Q: What does DFT-r2SCAN give for ordered Si0.125Ge0.875 in Cm (+2% (010) biaxial strain, out-of-plane dimension fixed) (remark: doubtful: the gap is so narrow that the bands may be crossed or inverted)?
A: The computed direct gap Eg,dir is 0.017 eV.

Q: What does DFT-PBEsol give for a 2D sheet of ordered W0.5Mo0.5S2 (both in-plane lattice constants changed by +0.5%)?
A: The computed direct gap Eg,dir is 1.639 eV.